Simulation summary

At the r2SCAN+rVV10 level, monoclinic RbY$_3$Ag$_2$Te$_6$ in C2/m shows a 4p-projected electron count per Rb site in the occupied bands of 6.0, a normalized first moment of the occupied Rb 4p projected density of states about the VBM of -11.01 eV, a 4d-projected electron count per Ag site in the occupied bands of 9.9, a normalized first moment of the occupied Ag 4d projected density of states about the VBM of -4.42 eV, a 4d-projected electron count per Y site in the occupied bands of 1.9 and a 5s-projected electron count per Te site in the occupied bands of 1.8.
At the DFT (r2SCAN) level, tetragonal NbZnAl$_2$ in P4/mmm shows a minimum niobium–aluminum bond distance d$_{min}$ of 2.77 angstrom and a minimum zinc–aluminum bond distance d$_{min}$ of 2.77 angstrom.
According to DFT (r2SCAN), orthorhombic Bi$_3$NF$_6$ in Pbcm has a pressure derivative of the band gap of -44.6 meV/GPa, a calculated dE_g/d ln V of 2.88 eV, a calculated change in the smallest direct energy gap per unit volumetric strain of 2.82 eV and a bulk modulus of 64.6 GPa.
At the r2SCAN+rVV10 shifted to the HSE06 gap level, trigonal SrYInCl$_6$ in P-31c shows a n$_o$(589 nm) of 1.82 and a c-axis refractive index at 589 nm of 1.80.
According to r2SCAN+rVV10, monoclinic C$_6$H$_{20}$I$_4$N$_2$O$_2$Pb in P2$_1$/c has a 2p-projected electron count per N site in the occupied bands of 3.7, a normalized first moment of the occupied N 2p projected density of states about the VBM of -8.40 eV, a 1s-projected electron count per H site in the occupied bands of 0.6, a normalized first moment of the occupied H 1s projected density of states about the VBM of -6.21 eV, a 6s-projected electron count per Pb site in the occupied bands of 2.0 and a normalized first moment of the occupied Pb 6s projected density of states about the VBM of -7.08 eV.
According to r2SCAN+U, monoclinic GdMnTeO$_6$ in C2/c has a Weiss constant θ of 3.9 K.
According to DFT (r2SCAN), monoclinic ZrAuZn$_3$ in P2$_1$/m has an absorptive part of the interband relative permittivity at 0.5 eV of 76, an absorptive part of the interband relative permittivity at 0.75 eV of 58, an absorptive part of the interband relative permittivity at 1 eV of 44, an absorptive part of the interband relative permittivity at 1.25 eV of 33, an absorptive part of the interband relative permittivity at 1.5 eV of 26 and an absorptive part of the interband relative permittivity at 2 eV of 16.
According to r2SCAN+rVV10, orthorhombic GST124 in Pbam has an E$_{form}$ of -0.03 eV atom⁻¹. In the lab, GeSb2Te4 (layered tetradymite-like, R-3m) shows a formation enthalpy of -79.14 kJ/mol (298 K, silver-saturated, extrapolated from 455-505 K, EMF of galvanic cells).
According to DFT (r2SCAN), tetragonal LaCdAsO in P4/nmm has a density-of-states mass of conduction electrons of 0.59 m_0, an effective density of states at the conduction band edge at 300 K of 1.1e+19 cm⁻³, an energy offset of the second conduction band from the first of 0.00 eV, a hole effective mass of 0.44 m_0, a m*$_{DOS}$,h of 1.4 m_0 and a hole effective density of states (Nv) at 300 K of 4.3e+19 cm⁻³.
According to DFT (r2SCAN), cubic Ti$_3$AlC$_4$ in Pm-3m has an unscreened intraband plasma energy of 4.69 eV, a lowest-energy plasmon of 7.73 eV, an α$_s$ (opaque sample) of 45 %, a visible light transmittance of a 10 nm film of 30 % and an average interband contribution to Im(ε) in the 800–2500 nm range of 29.
According to DFT (r2SCAN), trigonal LaRhSbO$_6$ in P312 has a mean net atomic charge of La from Bader analysis of 2.30 e, a mean net atomic charge of Rh from Bader analysis of 1.66 e, a mean net atomic charge of Sb from Bader analysis of 3.02 e and a mean net atomic charge of O from Bader analysis of -1.16 e.
According to r2SCAN+U, tetragonal Ba$_2$CoNbO$_6$ in I4/mmm has a magnetization M of 0.00 μ_B/atom.
According to r2SCAN+U, triclinic Cr(PO$_4$)(OH) in P-1 has a DOS at E$_F$ of 0.058 per eV per atom.
At the DFT (r2SCAN) level, Sc2TiAlN in P4/mmm shows a 2p-projected electron count per N site in the occupied bands of 4.2 and a centre of gravity of the occupied N 2p states with respect to the Fermi energy of -4.77 eV.
According to r2SCAN shifted to the HSE06 gap, monoclinic Na$_3$Ca$_2$AmO$_6$ in C2/m has a refractive index at 589 nm normal to the ab plane of 1.86, an index of refraction for b-polarized light (589 nm) of 1.96 and a n (E ∥ a, λ = 589 nm) of 1.97.
According to r2SCAN+U, CeZrF7 in P21 has a bulk/shear modulus ratio of 1.90, a longitudinal wave speed c$_L$ of 4.46 km/s, a transverse speed of sound of 2.48 km/s, a mean sound speed of 2.76 km/s, a Debye temperature of 319 K and a κ$_{ph}$,min of 0.79 W/(m K).
At the DFT (r2SCAN) level, tetragonal TaV$_2$Al in P4/mmm shows a CIE 1976 lightness of 78, a redness (a*) of -2, a colour coordinate b* of 4 and a C* (CIELAB color) of 5.
At the DFT (r2SCAN) level, tetragonal Ba$_2$Pt$_4$Ga$_3$Sb in P-4m2 shows a plasma energy of 3.96 eV, a Fermi velocity v$_F$ (rms) of 5.97 ×10⁵ m/s, a ρ$_{0λ}$ product of 20.0 ×10⁻¹⁶ Ω m², a plasma frequency along the direction where it is lowest of 2.18 eV, a maximum plasma frequency of 4.60 eV and a ρ × λ (best axis) of 15.1 ×10⁻¹⁶ Ω m².
According to DFT (r2SCAN), tetragonal V$_2$RhPd$_2$ in I4/mmm has an elastic constant C$_{11}$ of 363 GPa, an elastic constant C$_{12}$ of 73.9 GPa, an elastic constant C$_{13}$ of 139 GPa, an elastic constant C$_{33}$ of 318 GPa, an elastic constant C$_{44}$ of 100 GPa and an elastic constant C$_{66}$ of 40.3 GPa.
According to r2SCAN+rVV10, orthorhombic BaCuScTeSe$_2$ in Cmcm (remark: elastically unstable) has a density of 5.64 g/cc.
According to DFT (r2SCAN), monoclinic La$_2$MoMnSi$_2$C in Cm has a magnetization M of 0.00 μ_B/atom.
At the hybrid DFT (HSE06) level, half-Heusler TbPtSb (remark: 4f levels left out) shows a calculated bandgap energy of 0.81 eV.
According to DFT (r2SCAN), orthorhombic ScRu$_3$Al$_2$ in Cmmm has a plasma energy of 5.14 eV, a Fermi velocity v$_F$ (rms) of 4.18 ×10⁵ m/s, a ρ$_{0λ}$ product of 9.04 ×10⁻¹⁶ Ω m², a plasma frequency along the direction where it is lowest of 4.40 eV, a maximum plasma frequency of 6.13 eV and a ρ × λ (best axis) of 6.93 ×10⁻¹⁶ Ω m².
According to DFT (r2SCAN), ScMg2Au3 in P4/mmm has a hyperbolic window width of 0.00 eV and an average interband contribution to Im(ε) in the 800–2500 nm range of 39.
According to DFT (r2SCAN), orthorhombic ordered Ba$_{0.5}$Sr$_{0.5}$Si$_2$ in C222$_1$ has an absorptive part of the interband relative permittivity at 3 eV of 17 and an absorptive part of the interband relative permittivity at 5 eV of 9.0.
At the DFT (r2SCAN) level, rhombohedral KSiF$_6$ in R-3m shows a mean local plus induced spin moment per F atom of 0.17 Bohr magnetons.
At the DFT (r2SCAN) level, orthorhombic potassium hexafluorozirconate in Cmcm shows a hull distance of 0.0 meV/atom, a crystal binding energy relative to isolated atoms of 5.10 eV atom⁻¹ and a density of 3.64 g/cc. Experimentally, it has a density of 3.58 g/cm³ (orthorhombic).
According to hybrid DFT (HSE06), trigonal Ba$_3$Al$_2$UO$_8$ in P-3m1 has a calculated bandgap energy of 3.27 eV.
According to DFT (r2SCAN), orthorhombic RbLiTiO$_3$ in Cmcm has a Rb-site V$_{zz}$ of 8.75 ×10²¹ V/m², an EFG asymmetry parameter η at the Rb site of 0.07, a modulus of the rubidium nuclear quadrupole coupling e²Qq/h of 28.2 MHz, a highest-frequency Rb NQR line of 14.1 MHz, a Li-site V$_{zz}$ of 0.053 ×10²¹ V/m² and an EFG asymmetry parameter η at the Li site of 0.85.
According to DFT (r2SCAN), monoclinic Li$_5$ReO$_5$ in C2/m (remark: With all its spins parallel, the crystal lies 49 meV per spin above this order in r2SCAN, which is far less than in the model. So its spins don't follow the model, and none of these values can be relied on) has a mean local plus induced spin moment per Re atom of 1.52 Bohr magnetons.
According to DFT (r2SCAN), orthorhombic TaNb$_5$W$_6$ in Immm has a minimum niobium–tungsten bond distance d$_{min}$ of 2.79 angstrom and a minimum tantalum–tungsten bond distance d$_{min}$ of 2.80 angstrom.
At the DFT (r2SCAN) level, Cs2Bi2Ga2O7 in P-3m1 shows a 5p-projected electron count per Cs site in the occupied bands of 5.9, a normalized first moment of the occupied Cs 5p projected density of states about the VBM of -6.14 eV, a 6s-projected electron count per Bi site in the occupied bands of 1.5, a normalized first moment of the occupied Bi 6s projected density of states about the VBM of -7.75 eV, a 6p-projected electron count per Bi site in the occupied bands of 1.6 and a normalized first moment of the occupied Bi 6p projected density of states about the VBM of -2.35 eV.